First-principles data

GGA-PBE predicts that ordered In0.25Ga0.25Al0.5N (Pm, #6) (sheared by +4.5% between the [001] and [010] axes) has a mean nearest-neighbour distance of 1.936 Å, a d_min(Al–first shell) of 1.854 Å and a distance from Al to its farthest first-shell neighbor of 1.975 Å. PBE+D3(BJ) predicts that AuGaSTe (R3m) (at 0.5 GPa) has an atomic volume of 25.2 Å³ per atom. GGA-PBEsol predicts that Pb2SbNbTe6 (P-3m1, #164) (lattice parameters set to Ba2SbNbTe6 values) has an electronic DOS in a window of about ±0.2 eV centered on the Fermi energy of 0.600 states/eV per atom. GGA-PBEsol predicts that a two-dimensional structure of GeSe (biaxially strained in plane by +1.5%) has a wavenumber of the lowest-lying optical phonon at the Brillouin zone centre (negative if imaginary) of 66.27 cm⁻¹. rev-vdW-DF2 predicts that ZrWO5 (Pm) (+2% biaxial strain in the (001) plane, other dimensions held) has a computed bandgap energy of 0.83 eV. GGA-PBE predicts that VNb2Ta3N6 (P3, #143) has a heat of formation of -1.11 eV/atom. GGA-PBE predicts that ordered Ta0.5Nb0.5P (P-6, #174) (remark: doubtful: it includes the strain energy of another functional's geometry) has a heat of formation of -0.45 eV/atom. r²SCAN gives ordered W0.5Mo0.5O3 (Cmmm, #65) (remark: doubtful: it includes the strain energy of another functional's geometry) a heat of formation of -2.11 eV/atom. GGA-PBEsol gives CoFeNbSi (F-43m, #216) an atomic volume of 12.2 Å³ per atom. rev-vdW-DF2 gives ordered W0.5Mo0.5Se2 (P-6m2, #187) (under biaxial strain of +2.25% in the (0001) plane) a strain energy per atom of 13.63 meV per atom and an average in-plane stress (σxx + σyy)/2 (tensile > 0) of 4.473 GPa. MS2 predicts that orthorhombic CuSe ([001] axis strained by +2.25%, remaining dimensions unchanged) has an electronic DOS in a window of about ±0.4 eV centered on the Fermi energy of 0.350 states/eV per atom. LAK gives GeHf5N8 (Pm, #6) (remark: doubtful) a hole eff. mass (directional harmonic avg.) of 1.784 m_e. GGA-PBEsol gives ordered ZnS0.75Se0.25 (P3m1, #156) (under 3 GPa) a volumetric strain of -3.629 %. MACE-MPA-0 (machine-learned potential) gives AlSc2Mg (Fm-3m, #225) (remark: without LO-TO splitting) a highest optical phonon frequency at Γ of 262 cm⁻¹. GGA-PBEsol gives BiTaNa2O6 (P4/mmm, #123) a wavenumber of the lowest-lying optical phonon at the Brillouin zone centre (negative if imaginary) of -192.1 cm⁻¹. HSE06@PBE gives In2Ca2O5 (Ima2, #46) (under biaxial strain of -1% in the (001) plane) a computed direct band gap of 2.319 eV.